{"formula": "Σ9 (111)/(-1-15)[1-10] asymmetric tilt grain boundary in L12 Al3Sc", "xc": "PBEsol + Landauer transport", "remark": "the same calculation in r2SCAN missed its lab check on pure metals' clean boundaries", "specific resistance [fΩ m²]": 1.97, "mean electron reflection probability (incident from the (111) grain) [%]": 51.1, "mean electron reflection probability (incident from the (-1-15) grain) [%]": 54.0, "Landauer conductance per area [×10¹⁵ S/m²]": 0.2672}
{"formula": "asymmetric 27.8° grain boundary (2 -8 7)/(-10 4 1) (Σ13) in fluorite NiSi2", "xc": "PBEsol + Landauer transport", "remark": "the same calculation in r2SCAN missed its lab check on pure metals' clean boundaries; may not be converged", "specific resistance [fΩ m²]": 3.45, "mean electron reflection probability (incident from the (2 -8 7) grain) [%]": 67.3, "mean electron reflection probability (incident from the (-10 4 1) grain) [%]": 65.9, "Landauer conductance per area [×10¹⁵ S/m²]": 0.1929}
{"formula": "CsCl-type RuAl(110) / CsCl-type RhAl(110) junction", "case": "stacking listed from the bottom, up to 0.1% strain, close-packed rows aligned", "xc": "PBEsol + Landauer transport", "remark": "the same calculation in r2SCAN missed its lab check on sharp joins of pure metals; an idealized interface", "specific resistance [fΩ m²]": 2.68, "mean electron reflection probability (incident from the lower RuAl) [%]": 82.6, "mean electron reflection probability (incident from the upper RhAl) [%]": 43.6, "Landauer conductance per area [×10¹⁵ S/m²]": 0.2357}
{"formula": "Σ57 (227)[1-10] symmetric tilt grain boundary in bcc Mo", "xc": "r²SCAN + Landauer transport", "remark": "this method missed its lab check; may not be converged", "specific resistance [fΩ m²]": 0.905, "mean electron reflection probability [%]": 52.6, "Landauer conductance per area [×10¹⁵ S/m²]": 0.5813}
{"formula": "asymmetric 43.1° grain boundary (3 -15 5)/(13 -9 3) (Σ37) in fcc Ir", "xc": "LAK + Landauer transport", "remark": "the same calculation in r2SCAN missed its lab check; a form of nearly equal energy has another resistance", "specific resistance [fΩ m²]": 0.734, "mean electron reflection probability (incident from the (3 -15 5) grain) [%]": 59.8, "mean electron reflection probability (incident from the (13 -9 3) grain) [%]": 59.4, "Landauer conductance per area [×10¹⁵ S/m²]": 0.8110}
{"formula": "the bcc Mo(110) / D023 Al3Zr(114) junction", "case": "listed from the bottom up, matched at 16:2 surface cells, strained by up to 1.9%, each crystal's close-packed rows turned from the last one's by 15°", "xc": "PBEsol + Landauer transport", "remark": "the same calculation in r2SCAN missed its lab check on sharp joins of pure metals; an idealized interface", "specific resistance [fΩ m²]": 2.01, "mean electron reflection probability (incident from the lower Mo) [%]": 77.2, "mean electron reflection probability (incident from the upper Al3Zr) [%]": 30.7, "Landauer conductance per area [×10¹⁵ S/m²]": 0.2683}
{"formula": "Σ31 (651)[-111] symmetric tilt grain boundary in rock-salt TiN", "xc": "PBEsol + Landauer transport", "remark": "the same calculation in r2SCAN missed its lab check on pure metals' clean boundaries", "specific resistance [fΩ m²]": 0.681, "mean electron reflection probability [%]": 46.3, "Landauer conductance per area [×10¹⁵ S/m²]": 0.6789}
{"formula": "Σ5 (110)/(7-10)[001] asymmetric tilt grain boundary in fcc Cu", "xc": "PBEsol + Landauer transport", "remark": "the same calculation in r2SCAN missed its lab check", "specific resistance [fΩ m²]": 0.209, "mean electron reflection probability (incident from the (110) grain) [%]": 21.1, "mean electron reflection probability (incident from the (7-10) grain) [%]": 17.6, "Landauer conductance per area [×10¹⁵ S/m²]": 0.9265}
{"formula": "the Σ43 (761)[-111] symmetric tilt grain boundary in bcc W", "xc": "PBEsol with spin–orbit coupling + Landauer transport", "remark": "the same calculation in r2SCAN missed its lab check", "specific resistance [fΩ m²]": 1.14, "mean electron reflection probability [%]": 46.4, "Landauer conductance per area [×10¹⁵ S/m²]": 0.4076}
{"formula": "the MnP-type NiSi(010) / 3.5 N atoms per nm² / MnP-type NiSi(010) junction", "case": "listed from the bottom up, close-packed rows parallel", "xc": "PBEsol + Landauer transport", "remark": "the same calculation in r2SCAN missed its lab check on sharp joins of pure metals; an idealized interface", "specific resistance [fΩ m²]": 1.28, "mean electron reflection probability [%]": 42.1, "Landauer conductance per area [×10¹⁵ S/m²]": 0.3297}
{"formula": "hcp Ru(0001) / 15 atomic planes of N-terminated rock-salt TiN(111) / hcp Ru(0001) junction", "case": "bottom layer first, near-coincidence cell with 9, 7 and 9 surface unit cells, strain no more than 1.6%, twist angles between neighbouring crystals' close-packed directions θ_1 = 19°, θ_2 = 19°", "xc": "r²SCAN + Landauer transport", "remark": "this method missed its lab check on sharp joins of pure metals; an idealized interface", "specific resistance [fΩ m²]": 2.21, "mean electron reflection probability [%]": 79.1, "Landauer conductance per area [×10¹⁵ S/m²]": 0.3576}
{"formula": "the fcc Rh(111) / 6 atomic planes of rock-salt TiN(001) / fcc Rh(111) junction", "case": "listed from the bottom up, matched at 16:11:16 surface cells, strained by up to 1.6%, each crystal's close-packed rows turned from the last one's by 4° then 4°, the two leads twinned", "xc": "LDA + Landauer transport", "remark": "the same calculation in r2SCAN missed its lab check on sharp joins of pure metals; an idealized interface; its magnetic state is unsure", "specific resistance [fΩ m²]": 3.80, "mean electron reflection probability [%]": 89.4, "Landauer conductance per area [×10¹⁵ S/m²]": 0.2353}
{"formula": "the fcc Cu(001) / fcc Ir(001) junction", "case": "listed from the bottom up, coherent, strained by up to 3.8%, close-packed rows parallel", "xc": "LAK + Landauer transport", "remark": "the same calculation in r2SCAN missed its lab check; an idealized interface", "specific resistance [fΩ m²]": 0.655, "mean electron reflection probability (incident from the lower Cu) [%]": 31.7, "mean electron reflection probability (incident from the upper Ir) [%]": 65.6, "Landauer conductance per area [×10¹⁵ S/m²]": 0.7422}
{"formula": "Σ25 (430)[001] symmetric tilt grain boundary in fcc Au", "xc": "PBEsol + Landauer transport", "remark": "the same calculation in r2SCAN missed its lab check; may depend on the cell's size", "specific resistance [fΩ m²]": 0.133, "mean electron reflection probability [%]": 10.7, "Landauer conductance per area [×10¹⁵ S/m²]": 0.8014}
{"formula": "88°-misoriented asymmetric (9 2 -1)/(-4 3 -19) grain boundary in C11b-phase WSi2", "xc": "r²SCAN + Landauer transport", "remark": "this method missed its lab check on pure metals' clean boundaries; a form of nearly equal energy has another resistance; sensitive to the cell, as the crystal has few channels", "specific resistance [fΩ m²]": 20.6, "mean electron reflection probability (incident from the (9 2 -1) grain) [%]": 72.4, "mean electron reflection probability (incident from the (-4 3 -19) grain) [%]": 76.7, "Landauer conductance per area [×10¹⁵ S/m²]": 0.03619}
{"formula": "the (20-25)[1-210] symmetric tilt grain boundary in hcp Os", "xc": "LAK + Landauer transport", "remark": "the same calculation in r2SCAN missed its lab check; a lower structure may exist; may depend on the cell's size", "specific resistance [fΩ m²]": 0.868, "mean electron reflection probability [%]": 55.6, "Landauer conductance per area [×10¹⁵ S/m²]": 0.6405}
{"formula": "C49 ZrSi2(001) / 7 atomic planes of N-terminated rock-salt TiN(111) / C49 ZrSi2(001) junction", "case": "bottom layer first, near-coincidence cell with 4, 15 and 4 surface unit cells, strain no more than 3.8%, twist angles between neighbouring crystals' close-packed directions θ_1 = 5°, θ_2 = 5°", "xc": "LAK + Landauer transport", "remark": "the same calculation in r2SCAN missed its lab check on sharp joins of pure metals; an idealized interface; may not be converged; a lower structure may exist", "specific resistance [fΩ m²]": 8.52, "mean electron reflection probability [%]": 76.4, "Landauer conductance per area [×10¹⁵ S/m²]": 0.08962}
{"formula": "Σ39 (752)[-111] symmetric tilt grain boundary in CsCl-type NiAl", "xc": "r²SCAN + Landauer transport", "remark": "this method missed its lab check on pure metals' clean boundaries", "specific resistance [fΩ m²]": 0.802, "mean electron reflection probability [%]": 45.6, "Landauer conductance per area [×10¹⁵ S/m²]": 0.5684}
{"formula": "Σ5 (210)[001] symmetric tilt grain boundary in C11b MoSi2", "xc": "LAK + Landauer transport", "remark": "the same calculation in r2SCAN missed its lab check on pure metals' clean boundaries; sensitive to the cell, as the crystal has few channels", "specific resistance [fΩ m²]": 7.88, "mean electron reflection probability [%]": 44.9, "Landauer conductance per area [×10¹⁵ S/m²]": 0.05699}
{"formula": "Σ5 (310)[001] symmetric tilt grain boundary in rock-salt TaC", "xc": "PBEsol with spin–orbit coupling + Landauer transport", "remark": "the same calculation in r2SCAN missed its lab check on pure metals' clean boundaries", "specific resistance [fΩ m²]": 3.58, "mean electron reflection probability [%]": 78.3, "Landauer conductance per area [×10¹⁵ S/m²]": 0.2187}
{"formula": "Σ15 (5-12)[11-2] symmetric tilt grain boundary in fluorite CoSi2", "xc": "LAK + Landauer transport", "remark": "the same calculation in r2SCAN missed its lab check on pure metals' clean boundaries; a lower structure may exist", "specific resistance [fΩ m²]": 1.93, "mean electron reflection probability [%]": 60.4, "Landauer conductance per area [×10¹⁵ S/m²]": 0.3137}
{"formula": "D022 Al3Nb(112) / 7 atomic planes of Ta-terminated rock-salt TaN(111) / D022 Al3Nb(112) junction", "case": "bottom/middle/top, surface cell ratio 3:10:3, ε_max = 1.4%, in-plane rotation of close-packed rows between adjacent crystals 28° (lower interface), 28° (upper interface), leads co-oriented", "xc": "r²SCAN + Landauer transport", "remark": "this method missed its lab check on sharp joins of pure metals; an idealized interface; sensitive to the cell, as the crystal has few channels; a lower structure may exist", "specific resistance [fΩ m²]": 19.0, "mean electron reflection probability [%]": 65.3, "Landauer conductance per area [×10¹⁵ S/m²]": 0.03434}
{"formula": "the Σ37 (610)[001] symmetric tilt grain boundary in fcc Ag", "xc": "r²SCAN + Landauer transport", "remark": "this method missed its lab check", "specific resistance [fΩ m²]": 0.0819, "mean electron reflection probability [%]": 6.62, "Landauer conductance per area [×10¹⁵ S/m²]": 0.8078}
{"formula": "CsCl-type RuAl(110) / about 10 Å of melt-quenched Ta3SiN2 / CsCl-type RuAl(110) junction", "case": "lowest-energy of 3 small samples, layers listed bottom to top, close-packed rows parallel", "xc": "LAK + Landauer transport", "remark": "the same calculation in r2SCAN missed its lab check on sharp joins of pure metals; a learned potential made the glass", "specific resistance [fΩ m²]": 4.33, "mean electron reflection probability [%]": 85.4, "Landauer conductance per area [×10¹⁵ S/m²]": 0.1973}